Formula, Space group, Case, Functional, Remark, Result
Mg2Cd3STe4, "R3m, no. 160", "(11-20) surface plane, film thickness 8.9 Å", rSCAN, doubtful: it includes the strain energy of another functional's geometry, surface energy γ 0.3 J/m2
AlB2, "P6/mmm, no. 191", "Ge at the Al position (GeAl), substitution level 1/8", DFT-HSE06, -, DOS near EF (about ±0.4 eV) 0.106 states/eV per atom
Nb3Au, "P4/mmm, no. 123", -, optB88-vdW, -, DOS near EF (about ±0.2 eV) 0.978 states/eV per atom; average band velocity magnitude at EF 3.630 10⁵ m/s
Ga7P3AsSb3, "Cm, no. 8", "neutral interstitial O (O_i), 42-atom cell, μi = μi(pure element)", DFT-r2SCAN, -, ΔEf -2.1 eV
Al5Se8, F-43m, "(001) surface, 10.4 Å film", HISS, -, calculated E_gap 0.0 eV
TiPdGe, P31m, "Cr substituting for Ti, 1 in 9", DFT-HSE06, "doubtful: the cells may be in different spin or electronic states, so their differences needn't come from the stated change", substitutional energy 1.3 eV
ScGa2AlO6, "C2/c, no. 15", -, DFT-PBEsol, -, mean atomic volume 11 A^3/atom
Pb3Sn3SeTe5, P2/m, "(110) surface, 7.7 Å film", DFT-PBEsol, -, EA 4.3 eV
Sc3AgIn2, P4/mmm, "(110) surface, 4.7 Å film", rMS-RPBEl, doubtful: it includes the strain energy of another functional's geometry, surface energy γ 1.1 J/m2
MgZn7Se2Te6, "P1, no. 1", "neutral Se-on-Te antisite (SeTe) (site 5 of 6), 32-atom simulation cell", GW (G0W0@r2SCAN), -, calculated widest DOS gap near the Fermi level EF 2.289 eV; calculated E_LUMO − E_HOMO 2.289 eV
YPt9Ga2, P4/mmm, -, DFT-HSE06, -, DOS near EF (about ±0.4 eV) 0.458 states/eV per atom
SrPd2InSi, "P4/nmm, no. 129", "(100) surface plane, film thickness 4.3 Å", DFT-PBEsol, -, surface energy γ 1.0 J/m2
TaAl2, "Pnma, no. 62", "Zr at the Ta position (ZrTa), substitution level 1/8", SevenNet-0 (machine-learned potential), -, substitutional energy -0.4 eV
Mn3Co5, "Pmm2, no. 25", -, DFT (LDA), doubtful: it includes the strain energy of another functional's geometry, formation energy 0.0 eV/atom
Co3Ge2, R-3m, -, DFT-PBEsol, -, net spin moment 0.2 μB per atom
BaAgSn6, P4/mmm, -, TM, -, DOS near EF (about ±0.4 eV) 0.435 states/eV per atom
ordered Mg0.2Cd0.8S, "I-4m2, no. 119", "(100) surface plane, film thickness 6.2 Å", DFT-HSE06, -, ionization potential 6.4 eV
K2PbSn2Se4, "C2/m, no. 12", "(010) surface plane, film thickness 4.2 Å", HISS+SOC, -, ionization potential 5.2 eV
PtNiCu3, "Imm2, no. 44", "(010) surface plane, film thickness 7.0 Å", DFT-HSE06, -, work function Φ 4.7 eV
InGa5N3As3, P3m1, "Si substituting for N (site 1 of 3), 1 in 12", DFT-HSE06, doubtful, total spin moment ms of the cell 0.500 μ_B; largest local spin magnetic moment μ_spin 0.070 μ_B
Ru2Si, "C2/m, no. 12", "(001) surface plane, film thickness 16.2 Å", DFT-HSE06, -, work function Φ 4.4 eV
Mo5WFe2S8, "P1, no. 1", -, MACE-MPA-0 (machine-learned potential), -, "modulus of rigidity (Hill average) 35.27 GPa; E_VRH 91.92 GPa; Γ-point frequency of the computational cell's topmost phonon branch 366.5 cm⁻¹; E_mix (ref. Mo3FeS4 and W3FeS4, both P-1) -3.522 meV per atom; polycrystalline Poisson's ratio ν (Hill average) 0.303; longitudinal wave velocity of the polycrystalline aggregate 4.478 km s⁻¹"
WCo3Al2, "P4/mmm, no. 123", "(110) surface plane, film thickness 3.9 Å", DFT-PBEsol, -, net spin moment 0.2 μB per atom
AgZnGa, "I4mm, no. 107", "(100) surface plane, film thickness 12.1 Å", DFT-r2SCAN, -, mean nearest-neighbour (NN) spacing 2.662 Å; film thickness (nucleus to nucleus) 10.21 Å; minimum nearest-neighbour distance 2.603 Å
Al3PAsSb, "P1, no. 1", "Ti at the Al position (TiAl) (site 6 of 6), substitution level 1/24", HSE06+SOC, -, calculated widest DOS gap near the Fermi level EF 1.200 eV; calculated E_LUMO − E_HOMO 1.200 eV; total spin moment ms of the cell 1.002 μ_B; largest local spin magnetic moment μ_spin 0.901 μ_B; largest magnitude of the atomic orbital moment μL 0.023 μ_B
Ti2Zn5Sn, Pbam, -, DFT-PBEsol, -, DOS near EF (about ±0.4 eV) 0.424 states/eV per atom
A15 Mo3Ir, -, "Cd at the Ir position (CdIr), substitution level 1/8", BEEF-vdW, -, DOS near EF (about ±0.4 eV) 1.090 states/eV per atom
Zr2Ti2CrN5, I4/mmm, -, DFT-PBEsol, -, formation energy -1.6 eV/atom
SrCa3MgIn3, "R3m, no. 160", -, r2SCAN+SOC, doubtful: it includes the strain energy of another functional's geometry, "E_mix (ref. Sr4MgIn3 and Ca4MgIn3, both R-3m) 5.346 meV per atom"
La4MnOS6, "P6_3mc, no. 186", "neutral S-site vacancy (VS) (3-fold site), 24-atom simulation cell", PBEsol+DMFT, not the ground state, largest screened d-shell local moment in the paramagnetic phase 4.766 μ_B; largest instantaneous d-shell magnetic moment 4.792 μ_B
MgTi4N5, "Immm, no. 71", "(001) surface plane, film thickness 7.5 Å", DFT-r2SCAN, -, DOS near EF (about ±0.2 eV) 0.590 states/eV per atom
BaPbTi2O6, "Pmm2, no. 25", -, DFT-HSE06, -, directional harmonic mean hole mass ⟨1/mh*⟩⁻¹ 0.613 m₀